Crystal, Space group, Case, Method, Remark, Result
tetragonal Al3Rh2Ru, P4/mmm, "Zn at the Al position (ZnAl) (8-fold site), 1 in 12", HSE06 hybrid DFT, -, substitution energy 1.5 eV
NiAs-type niobium(II) sulfide, -, "(11-20) slab, 8.1 Å film", MACE-MPA-0 (machine-learned potential), -, surface energy 0.9 J/m²
tetragonal Ge4SiC, I-4m2, "Al at the Ge position (AlGe) (next to 2 C and 2 Ge), 1 in 20", PET-OMAD-S (machine-learned potential), -, substitution energy -0.6 eV
monoclinic Au4Ta, C2/m, -, HISS, -, density of states within about 0.4 eV of the Fermi level 0.473 states/eV per atom
Pd3AuZn4, P4/mmm, -, r2SCAN+SOC, doubtful: it includes the strain energy of another functional's geometry, formation energy -0.5 eV per atom
orthorhombic YBiO3, Pna21, -, MACE-MPA-0 (machine-learned potential), -, volume 16 Å³ per atom
tetragonal Pd2ZrMg, P4/mmm, "neutral Pd-on-Mg antisite defect (PdMg), 32-atom cell, from the pure elements", PET-OMAD-S (machine-learned potential), -, formation energy 0.4 eV
hexagonal InPdTi, P63/mmc, "(10-10) slab, 16.0 Å film", r2SCAN meta-GGA, -, density of states within about 0.2 eV of the Fermi level 0.852 states/eV per atom
cubic Cu6YO8Cl, Fm-3m, "Zn at the Cu position (ZnCu), 1 in 12", r2SCAN+rVV10, -, substitution energy -1.4 eV
monoclinic ordered In0.4Al0.6As, Cm, "(010) slab, 4.1 Å film", mBEEF, -, electron affinity 3.7 eV
tetragonal PdRhCa2N, P4/mmm, "C at the N position (CN), 1 in 6", r2SCAN meta-GGA, -, density of states within about 0.4 eV of the Fermi level 0.407 states/eV per atom
tetragonal GaZn2Pd4Mg, P4/mmm, "neutral Ga-site vacancy (VGa), 32-atom cell", vdW-DF-cx, -, density of states within about 0.4 eV of the Fermi level 0.263 states/eV per atom
orthorhombic ZnSiSbAs, I212121, -, PBEsol+U, -, transverse speed of sound in a polycrystal 2.679 km/s; elastic Debye temperature 307.1 K
trigonal Co4WTa, P-3m1, -, SevenNet-l3i5 (machine-learned potential), -, lowest optical phonon at the zone centre (negative if imaginary) 46.35 cm⁻¹
trigonal Al3Cu2NiZr3, P31m, "Fe at the Cu position (FeCu), 1 in 6", r2SCAN meta-GGA, -, lattice constant a 6.572 Å; lattice constant c 3.892 Å; mean distance from the doped site to its 9 nearest neighbours 2.643 Å; change in volume per atom -0.523 %
monoclinic In6Pd6Sr, C2/m, "neutral Pd self-interstitial (Pd_i), 26-atom cell", HSE06 hybrid DFT, -, density of states within about 0.4 eV of the Fermi level 0.360 states/eV per atom